Calculated properties

monoclinic ZrScMgN3 (space group C2/m), V_N^{×}, N-rich; r2SCAN; formation energy: 3.5 eV
trigonal YbHo2N2 (space group P-3m1), V_N^{×}, N-rich; r²SCAN+D4; formation energy: 4.6 eV